gas-phase dissociative ionization e⁻ + ZrCl3(OtBu) → ZrCl3⁺ + OtBu + 2 e⁻ by ωB97M-V//ωB97X-D3(BJ) (remark: not checked against measurements) -> thermochemical onset at 0 K 13.02 eV
ruthenium aluminide (RuAl) (space group Pm-3m), freestanding (110) thin film (t = 1.9 nm), 9 atomic planes, ordered array of 7.9 H adatoms per nm² on the upper surface by PBEsol on rescaled r2SCAN geometries (remark: not checked against measurements) -> E<sub>ads</sub> per H atom (vs. ½ H<sub>2</sub>, negative = exothermic, ZPE excluded) -0.92 eV
Ni2Si (space group Pnma), r2SCAN structure, axes b < a < c by LAK -> Fermi velocity averaged over the Fermi surface 4.52 ×10⁵ m/s
reduced-density amorphous InGaZnO<sub>4</sub> (ρ = 5.53 g cm⁻³), Ga atom (bonded to 4 O; 3.61 Å from the defect) at an O vacancy (charge +2; the missing O was bonded to 2 In and 2 Zn; nearest metals In at 2.0 Å, Zn at 2.5 Å, In at 2.6 Å, Zn at 3.1 Å and Zn at 3.3 Å) by LAK on r2SCAN geometries (remark: such values missed their lab check; a learned potential made the glass; includes a lasting rearrangement of the glass; the sign means little, as η is near 1) -> NQCC C_Q for Ga-71 13.9 MHz
silicon (Si), substitutional C next to substitutional Ga, most stable geometry for each charge state by r²SCAN -> lowest of the three principal elastic dipole components, charge -1, Fermi level pinned to the VBM (positive = lattice dilation) -13.5 eV, middle eigenvalue of the elastic dipole tensor, charge state -1, E<sub>F</sub> at the valence band maximum (positive for lattice expansion) -13.5 eV, largest eigenvalue of the defect force-dipole tensor at charge -1, with the Fermi level at the valence band edge (positive when the defect expands the lattice) -12.3 eV
inward hopping of H atoms at the NiSi(010) surface with Ni/Si termination, axes b < a < c, 1.7 H atoms/nm², from its most stable site on the surface to that up to 2.15 Å deep by RPBE on rescaled rev-vdW-DF2 geometries (remark: not checked against measurements) -> E<sub>a</sub> (overall, without ZPE) 1.35 eV
short-circuited Pt(001)/PbTiO<sub>3</sub>(001)/Pt(001) capacitor with a tetragonal P4mm film, 17 cation planes thick, ending in TiO2, fcc Pt strained to fit the film, abrupt single-domain model, with Nb in place of all the outermost cations at its top interface, polarized away from the top interface by PBEsol on r2SCAN+rVV10 geometries (remark: not checked against measurements; a band edge may be pinned at the Fermi level) -> electric field in the film perpendicular to the interfaces (positive in the polarisation direction) 0.3 MV/cm
anatase TiO2 with 2 Y for Ti and 2 Cl for O in 8 formula units, lowest arrangement found, stress-free, space group P-1 by r2SCAN+rVV10 (remark: not checked against measurements; functionals give different forms of the anatase cell) -> ⟨Y–X⟩ bond length 2.270 Å, minimum bond length around Y 2.178 Å, Y effective coordination number 5.1, Δr<sub>max</sub>(Y) from the ideal site 0.54 Å, ⟨Ti–X⟩ bond length 1.919 Å, minimum bond length around Ti 1.776 Å
C interstitial at the asymmetric 86° (8 -9 1 5)/(4 -3 -1 -15) grain boundary in hcp Ru, ML-potential energy ranking 17 of 84 (1 = lowest energy), solute loading 0.97 atoms per nm² by GGA-PBEsol (remark: not checked against measurements) -> impurity segregation energy from the most stable site in the ruthenium bulk (negative if the impurity is bound) -1.19 eV
P21/c ZrO<sub>2</sub>, polar-phase (011) in-plane lattice, ε<sub>∥</sub> = -2%, this phase in its lowest-energy epitaxial orientation by r2SCAN+rVV10 (remark: not checked against measurements) -> average clamped static dielectric constant 21.6, static permittivity normal to the film (at fixed strain, with its long axis at about 45° to the film's normal, its twofold axis in the film's plane and the normal within its acute angle) 19.6, direction-averaged optical permittivity 4.86, lowest principal static κ at fixed strain 16.8, median principal value of the static relative permittivity tensor, constant strain 22.3, highest principal static k value at fixed strain 25.8
Si0.5Ge0.5(100)-(2×1), with one H on each dimer atom, recoil ejection of SiH from the surface, kick 25° from the outward normal at a random open azimuth to the group SiH as a whole, which has 3 Si-Ge bonds to the surface and whose Si lies 1.47 Å below the highest atom, 1.22 nm² cell at 0 K, one trajectory after a recoil of 8.095 eV by r2SCAN molecular dynamics -> atomic-sphere magnetic moment of the SiH group at t = 8.74 fs 0.00 μB, atomic-sphere magnetic moment of the SiH group at t = 16.92 fs 0.00 μB, atomic-sphere magnetic moment of the SiH group at t = 29.1 fs 0.00 μB, atomic-sphere magnetic moment of the SiH group at t = 45.59 fs 0.00 μB, atomic-sphere magnetic moment of the SiH group at t = 68.07 fs 0.18 μB, atomic-sphere magnetic moment of the SiH group at t = 100.56 fs 0.25 μB
gaseous Zr(NH2)2⁺, doublet, cation of: diamidozirconium by ωB97X-D3(BJ) -> net Hirshfeld charge on the Zr atom 1.05 e, Hirshfeld q(NH2) per ligand -0.02 e, spin population (Hirshfeld) of the zirconium atom 0.97, spin population per NH2 ligand (Hirshfeld) 0.02
*CHCHCHCHCCHC + *O → *CCHCHCHCCHC + *OH on Rh(111) by rev-vdW-DF2 -> length of the breaking C-H bond in the transition state 1.41 Å, TS H···O distance (bond formation) 1.28 Å, magnitude of the imaginary frequency at the transition state in the rigid-slab approximation 1699 1/cm, net QTAIM charge on the adsorbate in the transition state -1.36 e, ZPE difference between transition state and initial state -0.15 eV
W(110) with a (2×1) overlayer of 0.5 ML O in threefold hollow sites, reaction H2 → H* + H*, slab cell with a surface area of 1.13 nm² by optB88-vdW//r2SCAN+rVV10 (remark: not checked against measurements) -> reaction energy with the products still adsorbed, referenced to the separated reactants -0.78 eV
electron-impact fragmentation of IrCl(NH<sub>2</sub>) gas into the positive ion IrCl⁺ and the negative ion NH<sub>2</sub>⁻ by ωB97M-V//ωB97X-D3(BJ) (remark: not checked against measurements; a ground state's spin is unsure) -> thermochemical onset at 0 K 11.72 eV
gas-phase reaction SiMe3(NHSiMe3) → SiMe3 + NHSiMe3 by a collision-limit estimate on r2SCAN-D4//PBE0-D3(BJ) (remark: not checked against measurements) -> log10 k<sub>∞</sub> (s⁻¹), upper bound, 200 °C -29.4, log10 k<sub>∞</sub> (s⁻¹), upper bound, 300 °C -20.7, log10 k<sub>∞</sub> (s⁻¹), upper bound, 400 °C -14.6